Formula & Symmetry & Method & Calculated band gap [eV] \\
\hline
BiMnO$_4$ & No. 13 & r²SCAN+U & 0.6 \\
Pd2Br6Cl & C2/c & r²SCAN+rVV10 & 0.2 \\
AgCuCd$_2$F$_8$ & No. 2 & r²SCAN+U & 1.3 \\
RbTl2TaSe4 & I-42m & DFT-HSE06 & 2.9 \\
LiTlZnSe$_2$ & No. 12 & DFT-r2SCAN & 1.9 \\
NaCo2InF8 & Cmmm & DFT-HSE06 & 4.2 \\
CuBrCl$_4$ & No. 15 & r²SCAN+rVV10 & 0.5 \\
KPd(SO4)2 & C2/m & DFT-r2SCAN & 0.8 \\